{"compound": "glassy InGaZnO4", "system": "O atom (of a hydroxyl; neighbours Ga at 1.92 Å (which has 4 O), In at 2.21 Å (6 O), Zn at 2.29 Å (5 O); H at 0.982 Å; 0.98 Å from the defect) at interstitial H (charge +1; as a hydroxyl; nearest metals Zn at 2.2 Å, Ga at 2.3 Å, In at 2.4 Å, In at 2.6 Å and Zn at 2.7 Å), 1 eV smearing, energy calibration from the experimental ZnO peak position", "method": "r2SCAN with a full core hole", "remark": "such values missed their lab check; a learned potential made the glass", "onset of the O K-edge absorption (where the cross-section reaches 0.25 Mb) [eV]": 533.89, "centroid of the O K-edge absorption (over 528 to 548 eV) [eV]": 539.37, "peak energy of the O K-edge absorption (1st of 2 peaks) [eV]": 536.6, "peak energy of the O K-edge absorption (2nd of 2 peaks) [eV]": 539.9}